First-principles data

With LAK ΔSCF on r²SCAN geometries, we obtain for the O atom (of those within 4 Å) whose 1s level changes most at an O vacancy holding one H (charge -1; with two electrons trapped on metals) in amorphous Ga-Zn oxide (Ga:Zn = 2:1) (remark: not checked against measurements; a learned potential made the glass; some sites include a lasting rearrangement of the glass; most sites are probably less stable than at charge +1) a 1σ spread of the O 1s core-level binding-energy shift over 6 sites of 0.57 eV.

Calculations on a Zn atom (bonded to 3 O and 2 H; to 4 O without the defect; 1.71 Å from the defect) at an O vacancy holding two H (charge 0; as two H on metals; the missing O was bonded to 1 In and 3 Zn; nearest metals Zn at 1.8 Å, In at 2.1 Å, Zn at 2.1 Å, Zn at 2.6 Å and Zn at 3.5 Å) in amorphous oxide with a metal composition of In:Ga:Zn = 1:1:2 with r2SCAN (remark: not checked against measurements; a learned potential made the glass; with the core hole its sign may differ) yield an initial-state contribution to the Zn 1s binding energy shift from the average over Zn atoms in the defect-free film of 0.48 eV and an initial-state chemical shift of the Zn 1s XPS binding energy from the same atom's defect-free value of 0.71 eV.

With transition-state theory with Eckart tunneling on ωB97M-V//ωB97X-D3(BJ), we obtain for the gas-phase protolysis WH2Cp2 + HI → WH2CpI + CpH (remark: this method missed its lab check on rates) a log10(k∞/cm³ molecule⁻¹ s⁻¹) at 100 °C of -26.3, a log10(k∞/cm³ molecule⁻¹ s⁻¹) at 200 °C of -23.6, a log10(k∞/cm³ molecule⁻¹ s⁻¹) at 300 °C of -21.8 and a log10(k∞/cm³ molecule⁻¹ s⁻¹) at 400 °C of -20.5.

With r²SCAN+SOC + Boltzmann transport with a constant mean free path, we obtain for Rb2Au3 in Immm (r2SCAN structure, axes a < b < c) (remark: the same calculation in r2SCAN missed its lab check; so anisotropic that a polycrystal's value can lie far from the mean) a single-band carrier concentration at 295 K from the absolute value of the mean RH of 1.75 ×10²² cm⁻³ and a ratio of Hall mobility to mean free path (in nm) at 295 K of 1.16 cm²/(V s).

Calculations on rock salt GaN with Zn on 16.7% of the cation sites and Si on 16.7% of the cation sites (stress-free, one quasi-random Ga32Zn8Si8N48 cell) with LDA (remark: not checked against measurements) yield a lattice constant a of 4.157 angstrom.

With RPBE//rev-vdW-DF2, we obtain for dissociation of adsorbed N(CH3)2 into CH3NCH2* and H* on Si-terminated NbSi2(10-12) (remark: not checked against measurements) a reaction energy for separately adsorbed reactants and products of 0.38 eV.

Calculations on an isolated neutral S–Hf atom pair (lowest-energy electronic solution found, head-on encounter, energy as ECM) with scalar-relativistic CCSD(T) (remark: not checked against measurements) yield an apsis of the collision at 1000 eV of 0.575 angstrom.

Calculations on Mg-doped polar orthorhombic Hf0.5Zr0.5O2 (Pca2₁) with Mg on 3.12% of cation sites and charge-compensating vacancies on 1.56% of O sites (film orientation (111), biaxial strain -3%, one Zr16Hf15MgO63 SQS, switching path: uniform, polar ↔ spacer layer swap) with r2SCAN (remark: not checked against measurements) yield a ΔEsw (switching barrier) of 30.9 meV per formula unit, an energy of the polarization-reversed state with respect to the starting state, for a fixed dopant arrangement of 28.7 meV per formula unit and a Ps along c (ΔP/2) of 50.0 μC cm⁻².

With r²SCAN on r²SCAN+rVV10 geometries, we obtain for a Ga atom (bonded to 3 C, and to O of the surface) of intact adsorbed GaEt3 on (110) surface of molybdenum with a 2×1 superstructure of oxygen in threefold hollows at half-monolayer coverage (0.89 nm⁻² coverage) (remark: at best metastable, as a reacted form is lower) a ground-state q_Bader(Ga) of 1.30 e, a Bader charge of Ga with the core hole (hole charge included) of 1.55 e and a screening electrons gained by the adsorbate with the core hole (Bader count, which overstates charge transfer) of 0.38.

With ωB97M-V//PBE0-D3(BJ), we obtain for gaseous BMe2 a multiplicity (2S + 1) of the ground state of 2.

With DD-r²SCAN, we obtain for copper substituting for zinc (Cu_Zn) in B4 ZnO (ground-state configuration in each charge state) (remark: not checked against measurements) a lowest eigenvalue of the elastic dipole tensor in charge state 0 (positive for lattice expansion) of -1.0 eV, a second-largest principal component of the elastic dipole tensor for charge state 0 (positive if the defect expands the lattice) of 0.4 eV and an elastic dipole tensor, max. principal value (q = 0, > 0 for expansion) of 0.4 eV.

Calculations on the reaction Ta(N(CH3)2)5* → Ta(CH3NCH2)(N(CH3)2)4* + H* on Si-terminated TaSi2(10-12) with rev-vdW-DF2 (remark: this method puts whole depositions too far uphill) yield a reaction energy for separately adsorbed reactants and products of -0.48 eV.